First-principles data

crystal & space group & functional & result \\
\hline
monoclinic CeP$_2$ & P2$_1$/c & r2SCAN & smallest phosphorus–phosphorus separation d$_{min}$ 2.22 Å; minimum Ce–P interatomic distance 2.91 Å \\
hexagonal Ge$_2$Ni$_5$ & P6$_3$cm & r2SCAN & B$_0$ 197 GPa \\